Q: What does r2SCAN meta-GGA give for a free-standing 1.56 nm diameter [001] nanowire of ZrSi2 (Cmcm) (42 atoms per repeat, as Zr14Si28) (remark: partly reconstructed from the ideal cut)?
A: The average change in bond distances from the unrelaxed bulk cut to the optimized geometry is -0.4 % and the maximum internuclear distance across the wire is 14.6 angstrom.

Task: estimate the r2SCAN meta-GGA result for an isolated [100] wire in vacuum, 1.15 nm in diameter, of HfAl₃ (I4/mmm) (Al3Ti-type (D022), 24 atoms per axial period, composition Al₁₈Hf₆) (remark: partly reconstructed from the ideal cut).
Answer: average change in bond distances from the unrelaxed bulk cut to the optimized geometry -1.4 % and maximum internuclear distance across the wire 10.5 angstrom